zinc-blende GaN in F-43m (at 4.5 GPa) was studied in DFT-PBE, where its unit cell dimension a equals 4.512 Å, its ρ_calc equals 6.056 g cm⁻³ and its mean nearest-neighbour (NN) spacing equals 1.954 Å. When GaN (cubic, F-43m) at ambient pressure is measured, a = 4.5 Å. When GaN (zincblende, F-43m) at ambient pressure is measured, the density is 6.095 g/cm³.
Within DFT-PBE, InGaN2 in Pmn21 (+1% biaxial strain in the (001) plane) (remark: doubtful: the gap is so narrow that the bands may be inverted) is found to have an effective mass of electrons of 0.05 m_0.